Crystal  Symmetry  System  Functional  Remark  Result
Nb₃B₄  #71  +4.5% shear strain between [010] and [001]  hybrid DFT (HSE06)  -  lowest optical phonon at the zone centre (negative if imaginary) 202.1 cm⁻¹
AlRuAs  P4/nmm  -  hybrid DFT (HSE06)  -  lowest optical phonon at the zone centre (negative if imaginary) 96.76 cm⁻¹
Cd₂Mg₂S₃Se  #25  -  DFT-PBEsol  -  lowest optical phonon at the zone centre (negative if imaginary) 43.55 cm⁻¹
PbHg₂ZnTe₄  #25  -  MACE-MPA-0 (machine-learned potential)  -  lowest optical phonon at the zone centre (negative if imaginary) 17.93 cm⁻¹
ordered InP₀.₈Sb₀.₂  #44  -3.6% biaxial strain in the (100) plane  DFT-PBEsol  -  lowest optical phonon at the zone centre (negative if imaginary) 35.06 cm⁻¹
BaMgCd  #187  on the lattice of BaMgAg  BLYP  -  lowest optical phonon at the zone centre (negative if imaginary) 70.38 cm⁻¹
Na2InRhCl6  R3  on the lattice of Na2LiRhCl6  DFT (r2SCAN)  -  lowest optical phonon at the zone centre (negative if imaginary) 74.39 cm⁻¹
Zr₂Co₂FeNi  #12  on the lattice of Zr2Co2NiPd  DFT (r2SCAN)  -  lowest optical phonon at the zone centre (negative if imaginary) 90.30 cm⁻¹
MoB₂  #141  -  MACE-MPA-0 (machine-learned potential)  -  lowest optical phonon at the zone centre (negative if imaginary) 88.65 cm⁻¹
Ga5B3Sb8  R3m  -  PET-MAD-S 1.6 (machine-learned potential)  metallic, and in good metals electrons carry most of the heat; the lattice part leaves out scattering by electrons, so may be too high  lowest optical phonon at the zone centre (negative if imaginary) 27.61 cm⁻¹; mean lattice thermal conductivity at 300 K 22.46 W/(m K); lattice thermal conductivity across the c axis at 300 K 24.98 W/(m K); lattice thermal conductivity along the c axis at 300 K 17.41 W/(m K); mean lattice thermal conductivity at 300 K with a single isotope of each element 23.20 W/(m K)
ThSe₂Cl₂  #12  +3% biaxial strain in the (001) plane  rVV10  -  lowest optical phonon at the zone centre (negative if imaginary) 39.89 cm⁻¹
Ba₃CdO₄  #65  on the lattice of Ba3SrO4  DFT (r2SCAN)  -  lowest optical phonon at the zone centre (negative if imaginary) -128.0 cm⁻¹; mean electronic relative permittivity 4.491; long-wavelength refractive index (mean over directions) 2.119
Cs₂TiF₆  #164  on the lattice of Cs2HfF6  DFT-PBEsol  -  lowest optical phonon at the zone centre (negative if imaginary) 42.49 cm⁻¹; mean electronic relative permittivity 2.392; long-wavelength refractive index (mean over directions) 1.547
Ti₂CuAl  #38  -  PET-OMAD-S (machine-learned potential)  -  lowest optical phonon at the zone centre (negative if imaginary) 142.4 cm⁻¹
rutile SnO₂  -  -0.75% biaxial strain in the (100) plane  HISS  -  lowest optical phonon at the zone centre (negative if imaginary) 135.7 cm⁻¹
CsCaInBr₂Cl₄  #5  -  PET-OMat-S (machine-learned potential)  -  lowest optical phonon at the zone centre (negative if imaginary) 28.56 cm⁻¹
Ge3Si11  R3m  -  hybrid DFT (HSE06)  -  lowest optical phonon at the zone centre (negative if imaginary) 56.16 cm⁻¹
chalcopyrite CdGeAs₂  -  -  PET-OMAD-S (machine-learned potential)  -  lowest optical phonon at the zone centre (negative if imaginary) 38.27 cm⁻¹
BaS2  Immm  -  DFT (r2SCAN)  -  lowest optical phonon at the zone centre (negative if imaginary) 97.10 cm⁻¹
K₃ZnF₆  #2  -  PET-MAD-S 1.6 (machine-learned potential)  -  lowest optical phonon at the zone centre (negative if imaginary) 68.72 cm⁻¹
MgSrNF  #160  -  DFT-PBEsol  -  lowest optical phonon at the zone centre (negative if imaginary) 145.6 cm⁻¹
BaCoAsO6  P312  on the lattice of BaRhAsO6  DFT (r2SCAN)  -  lowest optical phonon at the zone centre (negative if imaginary) 83.87 cm⁻¹
cubic Pt₃Al  -  -2.4% biaxial strain in the (001) plane  DFT (r2SCAN)  -  lowest optical phonon at the zone centre (negative if imaginary) 101.4 cm⁻¹
CaCd₂Sb₂  #164  -  DFT (r2SCAN)  -  lowest optical phonon at the zone centre (negative if imaginary) 47.31 cm⁻¹